Relaxed structures from a DFT study of Sn on Ga's site at the As core of the 90° Shockley partial in GaAs (F-43m)

They can include metastable forms and reference structures, such as a clean host or a free molecule. Learned potentials proposed many of the starting structures, and made any amorphous part.

The defect in the dipole's cell (As288Ga287Sn, charge -2, net moment 1 μB), relaxed in r2SCAN:
576
Lattice="19.6274 -19.6999 0.0151 21.968 19.6999 -0.0305 0 0 16.0337" pbc="T T T"
As 20.443 -16.832 0.043
Ga 22.728 -16.002 0.032
As 15.685 -13.536 0.028
As 22.624 -13.546 0.019
Ga 18.007 -12.713 0.029
As 17.968 -10.251 0.018
As 10.978 -10.246 0.03
Ga 13.314 -9.415 0.007
Ga 20.288 -9.435 0.01
As 20.317 -6.977 0.004
Ga 8.594 -6.116 0.028
Ga 15.7 -6.137 0.004
As 8.506 -3.66 0.031
As 36.185 -3.722 0.04
Ga 3.818 -2.871 0.037
Ga 18.184 -2.865 -0.005
As 18.527 -0.421 -0.006
As 38.196 -0.438 0.035
Ga 30.564 3.615 -0.013
Ga 37.792 3.704 0.02
Ga 16.644 3.762 -0.009
As 30.594 6.103 0.009
As 16.712 6.196 -0.006
As 23.584 6.159 -0.011
Ga 19.004 7.006 -0.01
Ga 25.916 6.97 -0.009
Ga 32.924 6.965 -0.018
As 25.948 9.432 -0.002
As 19.02 9.451 -0.001
Ga 14.429 10.233 0.006
Ga 21.32 10.268 -0.005
Ga 28.272 10.258 0.008
As 14.393 12.666 0.037
As 21.282 12.718 0.003
As 28.247 12.722 0.003
Ga 16.663 13.534 0.009
Ga 23.584 13.539 0.002
As 23.484 15.992 0.006
Ga 18.83 16.806 0.014
Ga 31.747 -2.995 0.071
As 3.488 -0.419 0.11
Ga 35.822 0.261 0.107
Ga 1.156 0.41 0.069
Ga 7.92 0.398 0.069
Ga 13.887 0.625 0.269
As 32.253 -0.684 0.38
Ga 11.648 0.615 1.308
As 12.239 -3.568 1.859
As 28.695 -0.498 1.904
Ga 24.324 0.416 1.915
As 10.975 2.935 1.898
Ga 8.709 7.016 1.943
Ga 19.292 -15.996 2.046
As 19.174 -13.539 2.031
As 26.052 -13.506 1.992
Ga 14.513 -12.732 2.04
Ga 21.478 -12.72 2.021
As 14.47 -10.252 2.023
As 21.435 -10.265 2.012
As 28.31 -10.255 1.978
Ga 30.621 -9.492 1.986
Ga 9.812 -9.388 2.039
Ga 16.807 -9.428 2.025
Ga 23.736 -9.439 2.004
As 30.61 -7.071 1.981
As 16.837 -6.96 2.023
As 23.755 -6.989 1.997
As 9.827 -6.897 2.027
Ga 26.06 -6.185 1.984
Ga 19.174 -6.15 2.01
Ga 12.176 -6.049 1.952
As 5.032 -3.673 2.048
As 19.298 -3.69 2.01
As 26.138 -3.734 1.976
Ga 28.442 -2.953 1.963
Ga 21.636 -2.857 1.988
Ga 14.681 -2.806 1.98
As 21.962 -0.41 1.974
Ga 17.495 0.417 2.023
Ga 39.306 0.399 2.031
As 4.248 2.869 2.021
As 17.717 2.875 1.995
As 24.636 2.866 1.971
Ga 20.02 3.706 1.993
Ga 27.014 3.654 1.974
Ga 6.5 3.754 1.972
Ga 13.216 3.828 1.964
As 27.089 6.129 1.988
As 13.274 6.245 1.992
As 20.127 6.162 1.995
As 34.105 6.157 2.02
Ga 29.434 6.94 2.026
Ga 15.576 7.001 1.998
Ga 22.438 6.988 1.995
As 15.58 9.434 2.006
As 22.472 9.445 2.002
As 29.461 9.429 2.013
Ga 17.866 10.267 2.002
Ga 24.787 10.269 2.003
As 17.822 12.712 2.008
As 24.763 12.729 2.009
Ga 20.112 13.53 2.007
Ga 27.08 13.566 2.013
As 20.007 15.975 2.01
Ga 22.286 16.81 2.006
As 21.999 19.27 2.018
As 16.993 -16.836 2.054
Ga 32.887 -6.227 2.07
As 32.849 -3.804 2.101
Ga 7.35 -2.793 2.079
Ga 35.081 -2.821 2.055
As 15.208 -0.397 2.057
As 34.643 -0.417 2.12
Ga 4.674 0.421 2.095
As 31.566 2.694 2.066
Sn 34.153 3.483 2.055
As 7.054 -0.338 2.219
Ga 31.014 0.237 2.201
As 11.758 -0.36 3.635
Ga 11.191 -2.748 3.92
Ga 27.637 0.368 3.898
Ga 9.864 3.805 3.929
As 9.853 6.235 3.938
Ga 22.736 -16 4.042
As 15.698 -13.533 4.047
As 22.623 -13.548 4.026
Ga 18.017 -12.711 4.035
Ga 24.913 -12.723 4.011
As 10.978 -10.252 4.042
As 17.975 -10.254 4.025
As 24.866 -10.278 4.005
Ga 27.162 -9.476 3.987
Ga 13.305 -9.386 4.022
Ga 20.292 -9.438 4.016
As 20.321 -6.982 4.01
As 27.155 -7.046 3.987
As 13.321 -6.897 3.993
Ga 29.465 -6.324 3.98
Ga 22.633 -6.155 4
Ga 15.677 -6.107 4.026
Ga 8.672 -6.002 4.039
As 29.461 -3.916 3.953
As 22.743 -3.701 3.991
As 36.226 -3.727 4.031
As 15.772 -3.64 4.03
As 8.703 -3.495 4.045
Ga 3.788 -2.88 4.04
Ga 25.058 -2.883 3.978
Ga 18.153 -2.846 4.011
As 3.464 -0.424 4.044
As 25.326 -0.431 3.963
Ga 35.979 0.301 3.984
Ga 1.143 0.412 4.041
Ga 14.055 0.401 4.044
Ga 20.858 0.423 4.008
As 28.135 2.806 4.004
As 14.288 2.874 3.952
As 21.153 2.875 3.992
As 7.582 2.998 4
Ga 16.582 3.693 3.993
Ga 23.489 3.7 3.981
Ga 37.813 3.712 4.032
As 16.682 6.148 3.999
As 23.597 6.162 3.991
Ga 12.143 7.027 3.994
Ga 18.98 6.977 3.998
Ga 25.929 6.983 3.992
As 19.006 9.43 4.003
As 12.134 9.451 3.993
As 25.97 9.454 4.001
Ga 14.439 10.228 4.013
Ga 21.307 10.256 4.006
Ga 28.3 10.298 4.011
As 14.417 12.654 4.033
As 21.27 12.708 4.013
As 28.307 12.783 4.009
Ga 16.683 13.531 4.018
Ga 23.57 13.532 4.011
As 23.461 15.985 4.014
Ga 18.871 16.802 4.029
As 20.446 -16.83 4.052
Ga 31.694 -3.049 4.12
As 18.511 -0.402 4.067
As 38.31 -0.44 4.078
Ga 30.554 3.587 4.114
As 30.591 6.083 4.052
Ga 32.922 6.957 4.055
As 35.534 2.778 4.176
Ga 8.085 0.61 4.304
As 31.207 -0.643 4.545
Ga 10.32 0.604 5.336
As 28.911 -0.623 5.719
Ga 28.433 -3.016 5.937
As 10.949 2.927 5.909
As 19.173 -13.539 6.045
As 26.049 -13.505 6.029
Ga 14.513 -12.702 6.047
Ga 21.477 -12.721 6.033
As 21.434 -10.265 6.023
As 28.311 -10.259 5.991
As 14.485 -10.233 6.022
Ga 30.613 -9.473 6.011
Ga 9.813 -9.389 6.047
Ga 16.816 -9.423 6.027
Ga 23.735 -9.441 6.007
As 16.848 -6.963 6.015
As 23.752 -6.992 6.003
As 30.604 -7.049 6.008
As 9.826 -6.899 6.041
Ga 19.181 -6.151 6.013
Ga 26.06 -6.198 5.992
Ga 12.172 -6.05 6.017
As 26.127 -3.753 5.982
As 5.005 -3.702 6.035
As 19.303 -3.696 6.003
As 12.227 -3.563 6.012
Ga 21.638 -2.865 5.997
Ga 35.082 -2.907 6.035
Ga 7.309 -2.813 6.029
As 21.96 -0.417 6.004
As 34.86 -0.447 6.008
Ga 24.275 0.431 5.977
As 4.241 2.874 6.035
As 17.695 2.871 6.002
As 24.615 2.877 5.993
Ga 13.238 3.722 5.966
Ga 20.013 3.694 5.993
Ga 26.977 3.689 5.984
Ga 6.503 3.755 6.029
As 13.262 6.17 5.982
As 20.122 6.154 6
As 27.077 6.154 6.002
As 34.158 6.156 6.038
Ga 8.713 7.005 5.959
Ga 15.557 6.978 6.003
Ga 22.436 6.977 5.997
Ga 29.423 6.963 6.037
As 15.573 9.419 6.016
As 22.468 9.434 6.006
As 29.456 9.445 6.021
Ga 17.864 10.251 6.008
Ga 24.784 10.255 6.006
As 17.829 12.696 6.016
As 24.752 12.713 6.011
Ga 20.117 13.528 6.024
Ga 27.066 13.545 6.008
As 20.021 15.977 6.035
Ga 22.301 16.818 6.03
As 16.994 -16.828 6.082
Ga 19.293 -15.997 6.064
Ga 32.901 -6.265 6.05
As 32.864 -3.844 6.088
Ga 14.636 -2.777 6.058
As 6.765 -0.402 6.107
Ga 4.486 0.411 6.081
Ga 17.319 0.426 6.065
Ga 39.368 0.418 6.076
As 31.915 2.806 6.09
Ga 34.237 3.691 6.099
As 22.068 19.283 6.056
As 14.927 -0.327 6.196
Ga 32.546 0.397 6.283
As 10.208 -0.386 7.643
Ga 27.871 0.394 7.823
Ga 10.815 -2.773 7.921
As 25.47 -0.424 7.909
Ga 9.879 3.775 7.928
As 22.63 -13.541 8.038
Ga 18.002 -12.714 8.048
Ga 24.909 -12.682 8.021
As 17.968 -10.251 8.036
As 24.875 -10.242 8.014
Ga 13.311 -9.416 8.03
Ga 20.287 -9.435 8.027
Ga 27.178 -9.444 7.995
As 20.318 -6.976 8.021
As 27.186 -7.005 7.998
As 13.351 -6.942 8
Ga 22.636 -6.153 8.009
Ga 29.489 -6.221 8.007
Ga 8.593 -6.114 8.046
Ga 15.698 -6.137 8.022
As 29.522 -3.784 7.98
As 36.211 -3.756 8.039
As 8.506 -3.658 8.048
As 15.824 -3.681 8.013
As 22.752 -3.694 8.001
Ga 18.181 -2.865 8.012
Ga 25.075 -2.866 7.981
As 18.523 -0.421 8.011
As 38.223 -0.431 8.05
Ga 20.843 0.425 7.992
As 28.187 2.84 7.952
As 7.637 2.879 8.009
As 21.138 2.875 8.003
As 14.363 3.005 8.003
Ga 23.472 3.705 7.996
Ga 16.643 3.762 8.007
As 30.604 6.094 8.028
As 9.846 6.208 7.958
As 16.711 6.196 8.009
As 23.582 6.161 8.006
Ga 12.143 6.989 7.983
Ga 19.004 7.005 8.006
Ga 25.915 6.971 8.01
Ga 32.938 6.955 8.039
As 12.136 9.417 7.987
As 25.947 9.433 8.016
As 19.02 9.451 8.015
Ga 14.431 10.225 8.021
Ga 21.321 10.266 8.014
Ga 28.272 10.259 8.027
As 21.284 12.716 8.025
As 28.247 12.724 8.02
Ga 16.678 13.506 8.019
Ga 23.586 13.539 8.022
As 23.487 15.991 8.03
Ga 18.843 16.808 8.031
As 20.452 -16.829 8.071
Ga 22.735 -15.998 8.054
As 15.682 -13.538 8.055
As 10.979 -10.252 8.052
Ga 31.815 -3.009 8.116
Ga 3.821 -2.872 8.059
As 3.501 -0.418 8.139
Ga 35.874 0.331 8.071
Ga 1.175 0.414 8.11
Ga 7.92 0.398 8.087
As 35.449 2.807 8.067
Ga 30.602 3.598 8.054
Ga 37.753 3.698 8.05
As 14.4 12.658 8.051
Ga 13.887 0.625 8.285
As 32.295 -0.653 8.472
Ga 11.648 0.614 9.324
As 12.239 -3.567 9.876
As 28.717 -0.477 9.9
Ga 24.318 0.419 9.93
As 10.975 2.934 9.915
As 19.172 -13.538 10.049
As 26.052 -13.506 10.01
Ga 21.477 -12.718 10.038
As 14.464 -10.265 10.04
As 21.437 -10.263 10.028
As 28.309 -10.257 9.995
Ga 30.62 -9.499 10.002
Ga 16.798 -9.434 10.041
Ga 23.739 -9.435 10.021
As 30.608 -7.078 9.997
As 16.835 -6.965 10.04
As 23.76 -6.984 10.013
As 9.827 -6.895 10.044
Ga 19.171 -6.152 10.026
Ga 26.066 -6.176 9.999
Ga 12.175 -6.048 9.969
As 19.295 -3.691 10.026
As 26.149 -3.723 9.987
Ga 21.632 -2.858 10.003
Ga 28.456 -2.935 9.978
Ga 14.68 -2.806 9.997
As 34.655 -0.519 9.992
As 21.958 -0.409 9.99
Ga 17.495 0.418 10.041
As 4.253 2.869 10.041
As 17.715 2.876 10.012
As 24.636 2.868 9.986
Ga 20.018 3.708 10.011
Ga 27.017 3.652 9.988
Ga 6.503 3.754 9.99
Ga 13.217 3.826 9.981
As 27.09 6.129 10.004
As 34.102 6.059 10.031
As 13.275 6.243 10.008
As 20.125 6.164 10.013
Ga 29.438 6.94 10.037
Ga 8.71 7.015 9.959
Ga 15.577 6.997 10.014
Ga 22.437 6.988 10.013
As 15.581 9.43 10.023
As 22.472 9.444 10.021
As 29.462 9.43 10.027
Ga 17.868 10.261 10.022
Ga 24.787 10.269 10.021
As 17.824 12.705 10.03
As 24.763 12.728 10.028
Ga 20.112 13.531 10.027
Ga 27.08 13.566 10.031
As 20.004 15.979 10.034
Ga 22.284 16.812 10.029
As 21.986 19.271 10.045
As 16.987 -16.829 10.074
Ga 19.286 -15.994 10.066
Ga 14.466 -12.751 10.055
Ga 9.814 -9.387 10.055
Ga 32.89 -6.263 10.089
As 32.859 -3.842 10.143
As 5.034 -3.674 10.068
Ga 35.102 -2.914 10.053
Ga 7.351 -2.793 10.098
As 15.208 -0.397 10.075
Ga 4.682 0.422 10.121
Ga 39.29 0.409 10.062
As 31.707 2.738 10.092
Ga 34.16 3.541 10.052
As 7.06 -0.338 10.24
Ga 31.01 0.334 10.249
As 11.758 -0.359 11.653
Ga 11.192 -2.747 11.937
Ga 27.643 0.372 11.901
Ga 9.866 3.803 11.946
As 22.622 -13.548 12.042
Ga 18.001 -12.719 12.049
Ga 24.912 -12.724 12.028
As 17.97 -10.26 12.04
As 24.864 -10.278 12.021
Ga 27.16 -9.478 12.004
Ga 13.301 -9.388 12.032
Ga 20.287 -9.441 12.031
As 20.319 -6.984 12.025
As 27.152 -7.047 12.003
As 13.321 -6.898 12.008
Ga 29.463 -6.328 11.997
Ga 22.632 -6.155 12.014
Ga 15.676 -6.107 12.041
As 29.456 -3.919 11.965
As 22.743 -3.701 12.003
As 15.772 -3.641 12.047
Ga 25.058 -2.881 11.987
Ga 18.153 -2.846 12.028
As 25.33 -0.429 11.972
Ga 20.859 0.423 12.026
Ga 35.805 0.362 12.007
As 28.147 2.809 12.012
As 35.437 2.828 12.041
As 14.288 2.875 11.97
As 21.151 2.874 12.008
As 7.584 2.996 12.018
Ga 16.582 3.694 12.011
Ga 23.488 3.699 11.995
Ga 37.751 3.693 12.033
As 16.682 6.148 12.018
As 9.852 6.233 11.955
As 23.597 6.161 12.008
Ga 32.936 6.943 12.027
Ga 12.142 7.023 12.01
Ga 18.979 6.978 12.018
Ga 25.93 6.981 12.006
As 12.132 9.446 12.009
As 19.004 9.431 12.026
As 25.971 9.452 12.017
Ga 14.439 10.215 12.032
Ga 21.306 10.257 12.024
Ga 28.301 10.298 12.024
As 21.268 12.709 12.032
As 28.309 12.782 12.026
Ga 16.678 13.52 12.041
Ga 23.569 13.532 12.029
As 23.46 15.985 12.034
Ga 18.846 16.814 12.042
As 20.448 -16.831 12.066
Ga 22.737 -16 12.059
As 15.682 -13.545 12.053
As 10.979 -10.261 12.052
Ga 8.673 -6.002 12.055
As 36.214 -3.739 12.068
As 8.705 -3.495 12.063
Ga 31.684 -3.049 12.142
Ga 3.787 -2.88 12.059
As 3.458 -0.424 12.063
As 18.512 -0.402 12.085
As 38.179 -0.431 12.054
Ga 1.134 0.41 12.062
Ga 14.055 0.401 12.062
Ga 30.572 3.597 12.081
As 30.594 6.091 12.061
As 14.415 12.638 12.057
Ga 8.089 0.61 12.323
As 31.167 -0.642 12.534
Ga 10.323 0.605 13.355
As 28.894 -0.638 13.728
As 10.951 2.928 13.927
As 26.048 -13.507 14.045
Ga 21.472 -12.726 14.048
As 21.429 -10.269 14.038
As 28.308 -10.264 14.007
As 14.484 -10.235 14.034
Ga 30.61 -9.479 14.027
Ga 16.815 -9.424 14.041
Ga 23.731 -9.445 14.023
As 30.596 -7.058 14.025
As 16.848 -6.964 14.031
As 23.747 -6.996 14.019
Ga 19.181 -6.152 14.028
Ga 26.054 -6.204 14.008
Ga 12.173 -6.051 14.032
As 26.114 -3.758 13.994
As 19.305 -3.697 14.019
As 12.228 -3.563 14.029
Ga 28.419 -3.034 13.952
Ga 21.641 -2.866 14.012
Ga 7.31 -2.813 14.045
As 21.966 -0.418 14.02
As 34.766 -0.442 14.044
Ga 24.285 0.427 13.993
As 17.695 2.871 14.02
As 24.615 2.875 14.006
Ga 13.239 3.723 13.984
Ga 20.014 3.693 14.011
Ga 26.976 3.685 13.986
Ga 34.22 3.684 14.02
Ga 6.504 3.753 14.046
As 13.262 6.171 14
As 20.122 6.154 14.018
As 27.077 6.151 14.016
As 34.155 6.152 14.035
Ga 8.712 7.002 13.975
Ga 15.557 6.977 14.022
Ga 22.437 6.976 14.013
Ga 29.421 6.967 14.039
As 15.572 9.418 14.038
As 22.469 9.434 14.023
As 29.456 9.446 14.035
Ga 17.86 10.256 14.031
Ga 24.784 10.253 14.022
As 17.821 12.703 14.045
As 24.753 12.712 14.027
Ga 20.109 13.535 14.037
Ga 27.067 13.543 14.024
As 20.007 15.985 14.046
Ga 22.289 16.82 14.043
As 16.978 -16.833 14.07
Ga 19.283 -16.002 14.068
As 19.166 -13.544 14.056
Ga 14.509 -12.705 14.051
Ga 9.814 -9.392 14.051
As 9.827 -6.901 14.056
Ga 32.891 -6.271 14.067
As 32.84 -3.855 14.107
As 5.006 -3.703 14.051
Ga 35.047 -2.896 14.059
Ga 14.637 -2.777 14.074
As 6.766 -0.403 14.123
Ga 4.487 0.409 14.095
Ga 17.32 0.425 14.083
Ga 39.291 0.405 14.061
As 31.893 2.823 14.085
As 4.241 2.873 14.051
As 22.016 19.282 14.054
As 14.927 -0.327 14.214
Ga 32.42 0.404 14.307
As 10.208 -0.387 15.661
Ga 27.886 0.381 15.844
Ga 10.816 -2.774 15.938
As 25.48 -0.428 15.928
Ga 9.879 3.776 15.946
Ga 24.904 -12.689 16.037
As 24.866 -10.25 16.03
Ga 27.168 -9.457 16.011
As 27.169 -7.023 16.015
As 13.352 -6.942 16.016
Ga 22.635 -6.154 16.026
Ga 29.469 -6.245 16.024
As 29.482 -3.821 15.993
As 15.825 -3.681 16.029
As 22.752 -3.695 16.018
Ga 25.075 -2.87 16
Ga 20.847 0.423 16.008
As 28.17 2.835 15.965
As 35.502 2.762 15.954
As 7.637 2.878 16.026
As 21.14 2.873 16.019
As 14.364 3.006 16.021
Ga 23.476 3.703 16.012
As 9.846 6.208 15.975
Ga 12.143 6.992 16
As 12.135 9.42 16.004
